Simulation summary

In3AsP2 (space group Cmc21) / HSE06+D3(BJ) / calculated energy gap: 1.2 eV
YIn2N3(010) slab (space group Immm), film thickness 9.7 Å / r2SCAN meta-GGA (remark: doubtful: it includes the strain energy of another functional's geometry) / specific surface energy: 1.0 J m⁻²
W2MoSi6(001) slab (space group C222), film thickness 19.9 Å / r2SCAN meta-GGA (remark: doubtful: it includes the strain energy of another functional's geometry) / specific surface energy: 2.1 J m⁻²
Zr3CN2 (space group P-3m1) / PET-MAD-S 1.6 (machine-learned potential) / Hill-averaged shear modulus G_H: 148.3 GPa / modulus of elasticity (Hill average): 361.9 GPa / elastic tensor component C11: 407.5 GPa / elastic tensor component C12: 111.6 GPa / elastic tensor component C13: 131.1 GPa / elastic tensor component C33: 376.0 GPa
InAlGaSe2S, isolated sheet / GGA-PBEsol (remark: doubtful) / electron affinity: 3.8 eV
hafnium(III) nitride(10-10) slab (space group P63/mmc), film thickness 8.1 Å / PW91 (remark: doubtful: it includes the strain energy of another functional's geometry) / specific surface energy: 2.2 J m⁻²
TiTaRu2 (space group P4/mmm), Zr substituting for Ti, 1 in 8 / SevenNet-l3i5 (machine-learned potential) / substitutional energy: 0.8 eV
MgLaGa (space group P31m), neutral gallium monovacancy (V_Ga) (next to 6 La and 3 Mg), supercell size: 27 atoms, reference: pure elements / PET-OMat-S (machine-learned potential) / E_form: 1.9 eV